Computed values

CsCaHClF (Pmmm)
functional: DFT-HSE06
remark: doubtful: the cell and its end members may not have kept one structure
E$_{mix}$ (ref. CsCaHF$_{2}$ and CsCaHCl$_{2}$, both P4/mmm): 45.54 meV atom⁻¹

Cs$_{2}$Ca$_{2}$H$_{2}$Cl$_{3}$F (Fmmm)
functional: HISS
remark: doubtful: the cell and its end members may not have kept one structure
E$_{mix}$ (ref. CsCaHF$_{2}$ and CsCaHCl$_{2}$, both P4/mmm): 25.29 meV atom⁻¹